First-principles data

first transition state in the aqueous cleavage of the Ti-N bond of Ti(NH2)3-NHTi(NH2)3 (a cluster model of a nitrogen-rich nitride of Ti) by HO2⁻ (keeping its O-O bond), 3 further explicit waters, etchant at 1 mol/L, a path on which the metal first binds the new group; at this point: Ti-O forms and H transfer; ωB97M-V/SMD//B3LYP-D4; Wiberg bond index (WBI) for the Ti-N bond to the departing group: 0.48; IAO atomic charge at the Ti centre: 1.30 e; IAO charge on the leaving N: -0.95 e